Computed values

α-quartz SiO<sub>2</sub>, Pb atom occupying a Si lattice site, N↑ − N↓ equivalent to 1 μB at q = -1 and 0 μB at q = -2 | HSE06 (remark: one vibration describes it poorly; such barriers missed their lab check, and real ones can be far lower) | Marcus activation energy for hole capture by the defect in charge state -2: 1.35 eV
4H-SiC, Rh at an interstitial site, N↑ − N↓ equivalent to 1 μB at q = 0 and 0 μB at q = -1 | DD-r²SCAN (remark: the carrier changes its orbital on the way; such barriers missed their lab check, and real ones can be far lower) | Marcus activation energy for hole capture by the defect in charge state -1: 0.46 eV
beta-Si<sub>3</sub>N<sub>4</sub> (space group P6<sub>3</sub>/m), vacancy on the Si sublattice, N↑ − N↓ equivalent to 2 μB at q = 0 and 1 μB at q = -1 | DD-r²SCAN (remark: such barriers missed their lab check, and real ones can be far lower) | Marcus activation energy for hole capture by the defect in charge state -1: 0.23 eV
diamond cubic Si (space group Fd-3m), Pt on Si's site next to Sn on Si's site, net spin 0 μB at charge 0 and 1 μB at charge -1 | HSE06 (remark: the spin is unsure; such barriers missed their lab check, and real ones can be far lower) | nonradiative electron capture barrier in the Marcus approximation, charge state 0 before capture: 0.00 eV | Marcus activation energy for hole capture by the defect in charge state -1: 1.69 eV
monoclinic HfO<sub>2</sub> (space group P2<sub>1</sub>/c), C atom occupying an O lattice site, 3-fold Hf-coordinated O site, mean distance 2.08 Å, total magnetic moment 1 μB for q = +5 and 0 μB for q = +4 | HSE06 (remark: it has rearranged away from the named sites; one charge is never the lowest (negative U); other motions may carry the capture; one vibration describes it poorly; from an extrapolated curve; such barriers missed their lab check, and real ones can be far lower) | nonradiative electron capture barrier in the Marcus approximation, charge state +5 before capture: 0.24 eV
alpha-GaN, complex of a B atom occupying a Ga lattice site and a vacancy on the Ga sublattice, spin-polarized, total moment 3 μB at charge state 0 and 2 μB at charge state -1, not the lowest-energy structure but a metastable one at charge state -1 | r2SCAN (remark: the spin is unsure; such barriers missed their lab check, and real ones can be far lower) | nonradiative electron capture barrier in the Marcus approximation, charge state 0 before capture: 0.70 eV | height of the crossing point above the initial-state minimum in the configuration coordinate diagram, hole capture at q = -1: 0.31 eV | Marcus activation energy for hole capture by the defect in charge state -1: 0.29 eV
α-Al2O3 (space group R-3c), interstitial O, net spin 2 μB at charge +2 and 1 μB at charge +1 | DD-r²SCAN (remark: the same atoms are lower as another defect; the spin is unsure; the carrier changes its orbital on the way; such barriers missed their lab check, and real ones can be far lower) | Marcus activation energy for hole capture by the defect in charge state +1: 0.06 eV